- a 2-atom Ni cluster on Si(111), with one CH3 on each top Si atom, lowest form found, unreacted with the surface: rev-vdW-DF2 (remark: the same calculation in r2SCAN+rVV10 missed its lab check; an atom lies within the surface; may include a change of the surface itself; the lowest form lies wholly beneath the top layer; a much lower form may have been missed; the flat form isn't level) binding energy per atom against isolated adatoms (positive if bound) 0.04 eV, energy to detach one atom as an isolated adatom 0.08 eV, energy per atom relative to the bulk metal 0.77 eV
- Pt cluster with 2 atoms on Rh(111), lowest form found, unreacted with the surface: RPBE (remark: the same calculation in r2SCAN+rVV10 missed its lab check) binding energy per atom against isolated adatoms (positive if bound) 0.14 eV, energy to detach one atom as an isolated adatom 0.29 eV, energy per atom relative to the bulk metal 0.63 eV, binding energy per atom against free atoms (positive if bound) 4.19 eV
- 5-atom Pd cluster on bare β-Si3N4(0001), lowest form found, unreacted with the surface: r2SCAN+rVV10 (remark: this method missed its lab check; the surface is metastable, as it has a lower form) binding energy per atom against isolated adatoms (positive if bound) -0.07 eV, energy to detach one atom as an isolated adatom -0.22 eV, binding energy per atom against free atoms (positive if bound) 4.26 eV, energy to split into adsorbed clusters of 3 and 2 atoms -0.68 eV
- Bi_3 on ML 1T-SnS2, lowest form found, unreacted with the surface: PBEsol (remark: the same calculation in r2SCAN+rVV10 missed its lab check; the intact adatom is only metastable) binding energy per atom against isolated adatoms (positive if bound) 0.88 eV, energy to detach one atom as an isolated adatom 1.68 eV
- cluster of 2 Bi atoms on a MoSe2 monolayer, lowest form found, unreacted with the surface: r2SCAN+rVV10 (remark: this method missed its lab check) binding energy per atom against isolated adatoms (positive if bound) 1.01 eV, energy to detach one atom as an isolated adatom 2.01 eV, binding energy per atom against free atoms (positive if bound) 1.34 eV
- GaN(10-10)-supported Mo_6 cluster (bare support), lowest form found, unreacted with the surface: HSE06+D3(BJ)//r2SCAN+rVV10 (remark: the same calculation in r2SCAN+rVV10 missed its lab check; the intact adatom is only metastable; a larger cell may hold a lower, longer shape; the program warned about an electronic state; the flat form isn't level) binding energy per atom against isolated adatoms (positive if bound) 1.47 eV
- cluster of 6 Ru atoms on the bare monoclinic WO3(001) surface, lowest form found, unreacted with the surface: r2SCAN+rVV10 (remark: this method missed its lab check) binding energy per atom against isolated adatoms (positive if bound) 1.00 eV, energy per atom relative to the bulk metal 2.07 eV, binding energy per atom against free atoms (positive if bound) 4.60 eV, energy to split into adsorbed clusters of 4 and 2 atoms 2.26 eV, energy to split into adsorbed clusters of 3 and 3 atoms 3.43 eV
- NiAl(110)-supported Mn_4 cluster (bare support), lowest form found, unreacted with the surface: RPBE (remark: the same calculation in r2SCAN+rVV10 missed its lab check) binding energy per atom against isolated adatoms (positive if bound) 0.14 eV, energy to detach one atom as an isolated adatom 0.28 eV, binding energy per atom against free atoms (positive if bound) 2.46 eV, energy to split into adsorbed clusters of 2 and 2 atoms 0.52 eV